DFT results

Formula & Space group & System & Functional & Remark & Result \\
\hline
GaSb (gallium(III) antimonide) & - & interstitial Co atom & r²SCAN+rVV10 & - & Bader charge of the Co atom in charge state +1 0.35 e; Bader charge of the Co atom in charge state 0 0.03 e \\
ordered Hf$_{0.5}$Zr$_{0.5}$O$_{2}$ & P2$_{1}$ & interstitial Co atom, alloy with ordered site occupancies & DFT-r2SCAN & this charge state isn't settled & Bader charge of the Co atom in charge state +5 1.55 e; Bader charge of the Co atom in charge state +4 1.52 e; Bader charge of the Co atom in charge state +2 1.07 e \\